First-principles data

Ti6SiBi2 (space group No. 189)
functional: r²SCAN
3d orbital population per Ti atom (occupied states): 3.0
occupied Ti 3d band center relative to the Fermi level: -1.65 eV
3p orbital population per Si atom (occupied states): 3.2
occupied Si 3p band center relative to the Fermi level: -3.36 eV
6s orbital population per Bi atom (occupied states): 1.6
occupied Bi 6s band center relative to the Fermi level: -12.14 eV

YCo2NiGa4 (space group No. 166)
functional: r²SCAN
4s orbital population per Ga atom (occupied states): 1.1
occupied Ga 4s band center relative to the Fermi level: -7.15 eV
4p orbital population per Ga atom (occupied states): 2.4
occupied Ga 4p band center relative to the Fermi level: -3.78 eV

Y2CoNiC (space group No. 123)
functional: r²SCAN
2p orbital population per C atom (occupied states): 3.4
occupied C 2p band center relative to the Fermi level: -3.47 eV

Na4U3NpN8 (space group R-3m)
functional: r²SCAN
5f orbital population per Np atom (occupied states): 3.8
centre of gravity of the occupied Np 5f states with respect to the top of the valence band: -1.13 eV
2p orbital population per N atom (occupied states): 3.8
centre of gravity of the occupied N 2p states with respect to the top of the valence band: -3.07 eV